Simulation summary

formula & space group & theory & volume [A^3/atom] \\
\hline
Na4YSc3Se8 & R-3m & DFT-r2SCAN & 24 \\
RuY & P6_3/mmc, #194 & DFT-r2SCAN & 23 \\